Calculated properties

Formula  Symmetry  Case  Theory  Remark  Result
diamond cubic Si  Fd-3m  interstitial Be atom, lowest-energy configuration for each charge state  DD-r²SCAN  -  charge-state transition level (2+/1+) referenced to the VBM 0.31 eV; pressure dependence of the (+2/+1) level above E_V, d(E_T − E_V)/dP 6 meV/GPa; pressure coefficient of the energy separation from the (+2/+1) level up to the CBM -23 meV/GPa
CF2CN⁻ formation through loss of neutral CF3 in DEA to gaseous C2F5CN  -  parent molecule: pentafluoropropionitrile  PBE0-D3(BJ)//ωB97X-D3(BJ)  not checked against measurements  thermodynamic energy threshold E_thr at 0 K 1.66 eV